compound; symmetry; system; functional; lowest ω_opt(Γ) (< 0 if imaginary) [cm-1]
LiZrSe2; P-3m1; +1.5% uniaxial strain along [0001], other dimensions held; DFT-PBEsol; 142.8